Computed values

Task: estimate the PBEsol+DMFT result for NiIrCa (#74).
Answer: largest long-lived d-shell local moment in the paramagnetic state 0.149 μB, largest instantaneous d-shell moment m_inst 0.994 μB and ratio of the quasiparticle effective mass to the band mass 1.356

Q: What does PBEsol+DMFT give for Al2CoTeO8 (#65)?
A: The largest long-lived d-shell local moment in the paramagnetic state is 0.951 μB and the largest instantaneous d-shell moment m_inst is 1.504 μB.

Task: estimate the PBEsol+DMFT result for MoFe (#221).
Answer: largest long-lived d-shell local moment in the paramagnetic state 1.561 μB and largest instantaneous d-shell moment m_inst 2.168 μB

Q: What does PBEsol+DMFT give for Ti3O (R32)?
A: The largest long-lived d-shell local moment in the paramagnetic state is 0.131 μB, the largest instantaneous d-shell moment m_inst is 1.624 μB and the ratio of the quasiparticle effective mass to the band mass is 1.247.